DFT results

[PBEsol on HSE06 geometries] α-aluminum oxide, (Ge_Al + Mg_Al) complex, charge +1, spin 1/2, about C1 symmetry, nucleus: Al with 6 O at 1.83 to 2.01 Å, 1.85 Å from the atom with the most spin (remark: HSE06, which gave the structure, may spread the hole too far): e²qQ/h of ²⁷Al = 3.18 MHz, Voronoi spin population of the atom = -0.004 electrons
[DD-PBE0 on HSE06 geometries] wurtzite aluminum nitride (space group P6₃mc), Ta_Al defect, charge -1, spin 3/2, about Cs symmetry, nucleus: Al with 4 N at 1.85 to 1.91 Å, 3.34 Å from the atom with the most spin (remark: sensitive to the k-mesh): e²qQ/h of ²⁷Al = -3.85 MHz, Voronoi spin population of the atom = 0.018 electrons